{"formula": "Sr4HfZrTi2O12", "sg": "I4/mmm", "xc": "DFT (PBE)", "remark": "doubtful: the cell and its end members may not have kept one structure", "energy of mixing from Sr2HfTiO6 and Sr2ZrTiO6 in the P4/mmm structure [meV/atom]": -0.027}